With DD-PBE0 on HSE06 geometries, we obtain for Ta on Hf's site in HfO2 (Pca21) (charge -2, spin 1/2, about C1 symmetry, nucleus: Hf with 7 O at 2.05 to 2.44 Å, 3.09 Å from the atom with the most spin) (remark: hardly checked against measurements for such a metal; this charge is never the stable one; the electron may be partly the host's own; the isotropic part lacks core polarization) a ¹⁷⁷Hf Fermi contact hyperfine interaction of 20.0 MHz and a dipolar ¹⁷⁷Hf hyperfine coupling constant T (A∥ = a_iso + 2T) of 3.95 MHz.